First-principles data

When NH₄B₃O₅ (space group C2/c) is calculated with DFT (r2SCAN), the electron effective mass m* is 0.63 m_e.
We ran hybrid DFT (HSE06) on matlockite-type gadolinium oxychloride and found that its theoretical bandgap is 6.15 eV.
When carbon nitride imide (C₂HN₃) is calculated with DFT (r2SCAN), the 2p-projected electron count per C site in the occupied bands is 1.8, the DOS-weighted average of E − E_VBM over occupied C 2p states is -8.08 eV, the 1s-projected electron count per H site in the occupied bands is 0.5, the DOS-weighted average of E − E_VBM over occupied H 1s states is -7.24 eV, the 2p-projected electron count per N site in the occupied bands is 3.6 and the DOS-weighted average of E − E_VBM over occupied N 2p states is -4.68 eV.
We ran r2SCAN+rVV10 on C₂₂H₃₄O₄ (space group P1̄) and found that its V/N is 7.6 Å3/atom.
We ran hybrid DFT (HSE06) on SrCuTeF (space group P4/nmm) and found that its theoretical direct gap E_g^dir is 2.54 eV, its theoretical electronic band gap E_g with SOC included is 2.33 eV and its theoretical direct gap E_g,dir with spin-orbit coupling included is 2.33 eV.
When Ba₂CuZn₃ (space group Fmmm) is calculated with DFT (r2SCAN), the real part of the dielectric function at 633 nm is -12 and the imaginary part of the dielectric function at 633 nm is 9.8.
We ran DFT (r2SCAN) on Y4PtSe3 (space group I4/mmm) and found that its magnetic polarization J is 0.083 T and its degree of spin polarisation at the Fermi energy is -15 %.
When BiPd2Te2 (space group P63/mmc) is calculated with r2SCAN+rVV10, the imaginary part of the interband dielectric function at 0.5 eV is 69, the imaginary part of the interband dielectric function at 0.75 eV is 72, the imaginary part of the interband dielectric function at 1 eV is 80, the imaginary part of the interband dielectric function at 1.25 eV is 32, the imaginary part of the interband dielectric function at 1.5 eV is 19 and the imaginary part of the interband dielectric function at 2 eV is 18.
When CdPaPuO₆ (space group P4₂nm) is calculated with r2SCAN+U, the convex hull distance ΔE_hull is 86 meV per atom and the theoretical density is 8.48 g cm⁻³.
We ran DFT (r2SCAN) on niobium germanium carbide MAX phase and found that its reflectance at 450 nm is 53 %, its reflectance at 550 nm is 50 %, its reflectance at 633 nm is 52 % and its reflectance at 650 nm is 52 %.
We ran DFT (r2SCAN) on CaSc2MgZn4 (space group R-3m) and found that its bare plasma frequency ω_pl is 4.57 eV, its v_F,rms is 5.41 ×10⁵ m/s, its ρ·λ is 13.5 ×10⁻¹⁶ Ω m², its ħω_p,min is 4.46 eV, its maximum plasma energy ħω_p is 4.78 eV and its product of bulk resistivity and mean free path (ρ_0λ) along the optimal axis is 12.4 ×10⁻¹⁶ Ω m².
We ran hybrid DFT (HSE06) on YSnO₂N (space group P6₃cm) and found that its theoretical bandgap is 3.17 eV.
We ran DFT (r2SCAN) on HfZrPdCu (space group Amm2) and found that its absolute local spin moment on Zr including SOC is 0.18 Bohr magnetons.
We ran DFT (r2SCAN) on SrIrGa₄ (space group Pmma) and found that its average net Bader charge per Sr atom is 1.34 e, its average net Bader charge per Ir atom is -1.50 e and its average net Bader charge per Ga atom is 0.04 e.
When LaYSc₂Co (space group P4/mmm) is calculated with DFT (r2SCAN), the rigidity modulus is 32.8 GPa, the E-modulus is 82.8 GPa, the Poisson's coefficient ν is 0.26, the theoretical density is 4.71 g cm⁻³, the bulk modulus of elasticity is 58.4 GPa and the universal anisotropy is 0.03.
We ran DFT (r2SCAN) on V₂Te₃ (space group R3̄c) and found that its vanadium site moment is 2.17 Bohr magnetons and its tellurium site moment is -0.20 Bohr magnetons.
We ran r2SCAN+rVV10 on La₆BiAs₂Se₃ (space group C2/m) (remark: metallic, and in good metals electrons carry most of the heat) and found that its B/G ratio is 1.78, its longitudinal wave speed c_L is 4.27 km s⁻¹, its S-wave velocity V_S is 2.42 km s⁻¹, its Debye-averaged speed of sound is 2.69 km s⁻¹, its Debye temperature is 258 K and its minimum lattice thermal conductivity κ_min is 0.53 W/m·K.
We ran DFT (r2SCAN) on Li₂MnGeSe₄ (space group Pc) and found that its average Bader volume of Li is 3.9 Å^3, its average Bader volume of Mn is 15.6 Å^3, its average Bader volume of Ge is 15.7 Å^3 and its average Bader volume of Se is 38.6 Å^3.
We ran DFT (r2SCAN) on LaRu₂Sb₂ (space group I4/mmm) and found that its reflectance at 450 nm is 37 %, its reflectance at 550 nm is 46 %, its reflectance at 633 nm is 45 % and its reflectance at 650 nm is 46 %.
When La₂PdCu₃Sn₄ (space group P4̄m2) is calculated with DFT (r2SCAN), the average Bader volume of La is 23.5 Å^3, the average Bader volume of Pd is 21.7 Å^3, the average Bader volume of Cu is 17.1 Å^3 and the average Bader volume of Sn is 24.5 Å^3.
When CeCoH6 (space group R-3m) is calculated with DFT (r2SCAN), the magnetic polarization J is 0.18 T.
When Li₂PaTaO₆ (space group P2₁/c) is calculated with DFT (r2SCAN), the formation energy from the elements is -3.12 eV/atom.
When Sc₅Pt₄Al (space group P4/mmm) is calculated with DFT (r2SCAN), the rigidity modulus is 43.7 GPa, the E-modulus is 118 GPa, the Poisson's coefficient ν is 0.34, the theoretical density is 9.49 g cm⁻³, the bulk modulus of elasticity is 125 GPa and the universal anisotropy is 0.95.
We ran r2SCAN+rVV10 on Ca₂SnBr₆ (space group R3̄m) and found that its energy spacing of the two uppermost valence bands is 1.03 eV.